Computed values

[HSE06] silicon-I, Si self-interstitial next to Sb on a lattice site (Si_i–Sb_Si), total magnetic moment 1 μB for q = +2 and 0 μB for q = +1 (remark: it has rearranged away from the named sites; the pair isn't bound at some charges; such values missed their lab check): lattice relaxation energy in charge state +2, starting from the relaxed structure of charge state +1 = 0.21 eV, HR factor, q = +2, starting at the q = +1 geometry = 11, 1D effective phonon energy ħΩ, charge +2, +2/+1 CCD = 19 meV, lattice relaxation energy in charge state +1, starting from the relaxed structure of charge state +2 = 0.17 eV, HR factor, q = +1, starting at the q = +2 geometry = 10, 1D effective phonon energy ħΩ, charge +1, +2/+1 CCD = 17 meV